Computed values

formula	symmetry	system	theory	remark	result
low-density a-InGaZnO4 model with ρ = 5.53 g·cm⁻³	-	Zn atom (bonded to 4 O; 3.55 Å from the defect) at an O vacancy holding one H (charge +1; as H on metal; the missing O was bonded to 3 In and 1 Zn; nearest metals In at 1.8 Å, In at 2.5 Å, In at 2.8 Å, In at 2.9 Å and Zn at 3.0 Å)	DFT-r2SCAN	not checked against measurements; a learned potential made the glass; without the cell's charged background, about 0.2 eV higher per unit of positive charge; with the core hole its sign may differ	initial-state Zn 1s binding-energy shift (relative to its element's mean in the defect-free film) -0.13 eV; initial-state Zn 1s binding-energy shift (relative to the same atom without the defect) -0.08 eV
breakup of the free negative ion InFI⁻ into InI⁻ and F fragments	-	-	ωB97M-V//ωB97X-D3(BJ)	not checked against measurements	dissociation energy at 0 K 5.46 eV
vacuum-separated Hf0.5Zr0.5O2 (001) slab containing 6 cation layers and constructed from the monoclinic structure (space group P21/c)	-	Hf and Zr in alternate planes, with 1 × (O replaced by 2 Cl) on each face per 27 Å² cell	r2SCAN+rVV10	not checked against measurements	surface stress along the cell's 5.11 Å edge (positive if tensile) -0.08 N/m; surface stress perpendicular to the cell's 5.11 Å edge (positive if tensile) -3.88 N/m; magnitude of the shear surface stress along the cell's 5.11 Å edge 1.59 N/m
beta-Ga2O3	#12	substitutional Ni on the Ga site (Ni_Ga), in its lowest form at each charge	DFT-HSE06	not checked against measurements	transition level above valence band (+1/0) 1.03 eV; pressure coefficient of the transition level's height above the valence band (+1/0) 18 meV/GPa; pressure coefficient of the transition level's depth below the conduction band (+1/0) 28 meV/GPa
gas-phase reaction Mg(SMe)2 → Mg(SMe) + SMe	-	-	a collision-limit estimate on r2SCAN-D4//PBE0-D3(BJ)	not checked against measurements	log10 of an upper bound on the high-pressure rate constant in s⁻¹ (200 °C) -14.4; log10 of an upper bound on the high-pressure rate constant in s⁻¹ (300 °C) -8.6; log10 of an upper bound on the high-pressure rate constant in s⁻¹ (400 °C) -4.6
gaseous CoBr	-	name: cobalt monobromide	ωB97X-D3(BJ)	-	Co-Br distance 2.237 Å
monoclinic ZrO2	-	substitutional Al on the Zr site (Al_Zr), charge +1, spin 1, about C1 symmetry, nucleus: O with 3 Zr at 2.05 to 2.17 Å, 4.71 Å from the atom with the most spin	PBEsol on HSE06 geometries	a lower, rearranged state exists	isotropic ¹⁷O hyperfine coupling a -3.40 MHz; axial ¹⁷O hyperfine coupling b (A∥ = a + 2b) -6.80 MHz; quadrupole coupling eQVzz/h of ¹⁷O -0.96 MHz; net spin on the atom (in its Voronoi cell) 0.090 electrons
the reaction Sc(C2H5)Cp2* + H* → ScCp2* + C2H6* on Al/Sc-terminated Al3Sc(111)	-	-	optB88-vdW//rev-vdW-DF2	this method puts whole depositions too far uphill	reaction energy (each species adsorbed separately) -0.51 eV
the gas-phase dissociative electron attachment e⁻ + SnCl2(NEtMe) → SnCl(NEtMe)⁻ + Cl	-	-	ωB97M-V//ωB97X-D3(BJ)	not checked against measurements	thermochemical threshold energy at 0 K 1.37 eV
bare (010) surface of NiSi (space group Pnma, b < a and b < c)	-	Cl atom (bonded to Si of the surface) of reacted MoCl5 (split into Cl4Mo (on Ni and Si) and Cl (on Si)), coverage 0.89 per nm²	r2SCAN on r2SCAN+rVV10 geometries	the thin slab distorts; the surface is metastable, as it has a lower form; other products may be lower	Bader charge of Cl (ground state) -0.75 e; Bader charge of Cl (with the core hole, counting its charge) -0.07 e; adsorbate's gain of Bader electrons with the core hole (which overstates the charge transfer) 0.47
aqueous [NbO(O2)(OH)2(H2O)2]⁻	-	distorted pentagonal bipyramidal, singlet, ligand bound by 2 O; ligand, in any protonation state: peroxide	ωB97M-V/SMD//B3LYP-D4 with no outer waters	-	HOMO energy -8.924 eV; LUMO energy (may be a diffuse state) 0.779 eV; continuum solvation energy -394.3 kJ/mol; dipole moment (about the center of mass) 13.94 D
CH3CH(CH3)NC(CH3)NC(CH)CH3 on Co/Si-terminated CoSi(100)	-	-	optB88-vdW//rev-vdW-DF2	the same calculation in rev-vdW-DF2 missed its lab check	formation energy (against CH4(g), NH3(g) and H2(g)) 6.28 eV
F on O's site in amorphous In-Ga-Zn oxide (In:Ga:Zn = 2:1:3)	-	at an O site originally bonded to Zn at 1.98 Å, Zn at 2.02 Å, In at 2.07 Å, In at 2.23 Å, Fermi level at the conduction band minimum, against ½F2 and ½O2	HSE06 (relaxed in HSE06)	a learned potential made the glass; not checked against measurements; one site in one model	formation energy (charge +1) -0.73 eV
wurtzite AlN alloyed with In and La at 4.17% and 4.17% of the cation sites, respectively	-	stress-free, one quasi-random Al44In2La2N48 cell	r2SCAN+rVV10	not checked against measurements	lattice constant a 3.158 Å; lattice constant c 5.059 Å
cubic BP	-	interstitial H (H_i), charge -1, no free-carrier scattering, 1e20 defects/cm³	r2SCAN + T-matrix and Boltzmann transport	this method missed its lab check on dopants that give free carriers	lattice thermal conductivity at 200 K 518 W/(m K); lattice thermal conductivity at 400 K 208 W/(m K); lattice thermal conductivity at 600 K 137 W/(m K)
bare Ru(0001)	-	surface Ru atom (bonded to 9 Ru, and to O of the adsorbate; level with the adsorbate-free surface's top heavy atom) beside reacted WOCl4 (split into Cl3OW (on Ru) and Cl (on Ru)), coverage 0.99 per nm²	PBEsol ΔSCF on r2SCAN+rVV10 geometries	its lab check passed, but had no case like this; other products may be lower	core-level Ru 3d5/2 binding energy (from the Fermi level, calibrated to one measured line) 279.94 eV; core-level Ru 3d5/2 binding-energy shift (relative to the substrate's own line) -0.05 eV
diamond cubic Si	#227	Si vacancy neighboring Te at a substitutional site (V_Si–Te_Si), net spin 1 μB at charge +1 and 2 μB at charge 0	DFT-HSE06	the spin is unsure; such energies were too low in their lab check	vertical emission energy if radiative (electron capture at charge +1) 0.37 eV; vertical photoionization energy (electron release from charge 0) 0.83 eV; vertical emission energy if radiative (hole capture at charge 0) 0.31 eV; vertical photoionization energy (hole release from charge +1) 0.77 eV
ZrSiO4	I41/amd	vacancy of O next to interstitial H, charge -1, C1 symmetry	RPBE at r2SCAN's lattice	-	bond length H-Zr (the shortest at the defect) 1.942 Å
gas-phase ion-pair formation e⁻ + ZnCl2(OMe2) → ZnCl2⁻ + Me2O⁺ + e⁻	-	-	B2GP-PLYP-D3(BJ)//ωB97X-D3(BJ)	not checked against measurements	thermochemical threshold energy at 0 K 9.51 eV
single W atom on freestanding monolayer 1H-WS2 with an O_S substitutional defect in the upper face	-	-	r2SCAN+rVV10	not checked against measurements; a trap on the path costs more to leave; from below, a trap on the path costs more to leave; assumes that the spin changes freely	barrier to pass through the sheet from where it lands (from above) 2.32 eV; barrier to pass through the sheet from where it lands (from below) 1.75 eV
AlH* → Al* + H* step on the (110) surface of RhAl with mixed Al/Rh termination	-	-	harmonic transition-state theory on optB88-vdW//rev-vdW-DF2	the same calculation in rev-vdW-DF2 missed its lab check on barriers	log10 of the forward rate constant in s⁻¹ (200 °C) 9.0; log10 of the forward rate constant in s⁻¹ (300 °C) 9.7; log10 of the forward rate constant in s⁻¹ (400 °C) 10.2; log10 of the backward rate constant in s⁻¹ (300 °C, per site at unit coverages) 10.2
cubic rocksalt (B1) AlN with calcium and zirconium substituting 4.17% and 4.17% of the cations, respectively	-	stress-free, one quasi-random Al44Ca2Zr2N48 cell	DFT (LDA)	not checked against measurements	lattice constant a 4.082 Å
amorphous SiO2 with 4.1 OH per 100 Å² of surface	-	reaction [C2H3O2]* + Hf(MeCp)2Me2 → Me* + [C2H3O2]Hf(MeCp)2Me (Hf(MeCp)2Me2 = dimethylbis(methylcyclopentadienyl)hafnium) at a full inhibitor layer of acetic acid (bound by AcOH + OH* → C2H3O2* + H2O; 3.4 per nm²), 1.45 nm² cell	HSE06-D3(BJ)//r2SCAN+rVV10	not checked against measurements; an unconfirmed saddle; one patch of a glass that a learned potential made; the slab has a lower form	transition-state energy (relative to the separated reactants) 0.59 eV; activation barrier (from the adsorbed state) 1.55 eV
gas-phase reaction [Zn(OSiMe3)2]2 → 2 Zn(OSiMe3)2	-	-	ωB97M(2)//PBE0-D3(BJ)	not checked against measurements	dissociation enthalpy at 298 K 164.6 kJ/mol
HCl on clean amorphous HfO2	-	coverage 0.84 per nm², intact	rev-vdW-DF2//r2SCAN+rVV10	not checked against measurements; one small patch, and a learned potential made the glass; at best metastable, as a reacted form is lower in r2SCAN+rVV10	adsorption energy (negative if bound) -0.49 eV
amorphous In-Zn oxide (In:Zn = 1:5)	-	Zn atom (bonded to 4 O; 2.54 Å from the defect) at an O vacancy (charge +2; the missing O was bonded to 2 In and 2 Zn; nearest metals In at 1.8 Å, Zn at 2.2 Å, Zn at 2.5 Å, In at 2.9 Å and Zn at 3.2 Å)	HSE06 on r2SCAN geometries	such values missed their lab check; a learned potential made the glass	quadrupole coupling C_Q of ⁶⁷Zn 28.2 MHz
cuprite Cu2O	-	substitutional Hf on the Cu site (Hf_Cu)	r2SCAN with HSE06 band edges	a further charge may be stable	highest stable charge 3 e; lowest stable charge 1 e
the gas-phase dissociative ionization e⁻ + AlH(NEtMe) → AlH⁺ + NEtMe + 2 e⁻	-	-	r2SCAN-D4//ωB97X-D3(BJ)	not checked against measurements	thermochemical threshold energy at 0 K 10.61 eV
transition state in the aqueous cleavage of the Si-Si bond of SiH2(SiH3)-SiH3 (a cluster model of silicon) by water	-	3 further explicit waters, in pure water, direct path with no adduct; at this point: Si-O forms, Si-Si breaks and 4 H transfers	B3LYP-D4/C-PCM	-	Si-Si distance (bond to the leaving group) 3.484 Å; magnitude of the imaginary frequency 575 cm-1; Si-O distance (forming bond) 1.699 Å; angle between the forming bond and the bond to the leaving group 175 degrees
S_Al substitution at the Σ3 (111)[1-10] STGB in CsCl-type RuAl	-	6.49 solute atoms per nm²	DFT-r2SCAN	-	shortest S-Ru distance 2.32 Å; Bader charge of the S solute -0.52 e; expansion normal to the boundary, relative to the clean one 0.06 Å
CH3CH(CH3)NCCH2* fragmentation step giving CH3CH(CH3)N* + CH2C* on a NiAl(110) slab with an Al/Ni mixed termination	-	-	r2SCAN+rVV10//rev-vdW-DF2	not checked against measurements	reaction energy (each species adsorbed separately) -0.26 eV
amorphous In-Ga-Zn-O (In:Ga:Zn = 1:2:1)	-	O atom (neighbours Ga at 1.84 Å (which has 4 O), Ga at 1.93 Å (5 O), In at 2.10 Å (5 O), Zn at 2.30 Å (5 O)), defect-free, quenched sample 1, 1 eV broadening, energy scale calibrated to ZnO's measured peak	r2SCAN with a full core hole	such values missed their lab check; a learned potential made the glass	onset of the O K-edge absorption (where the cross-section reaches 0.25 Mb) 532.80 eV; centroid of the O K-edge absorption (over 528 to 548 eV) 538.75 eV; peak energy of the O K-edge absorption (1st of 2 peaks) 534.9 eV; peak energy of the O K-edge absorption (2nd of 2 peaks) 537.5 eV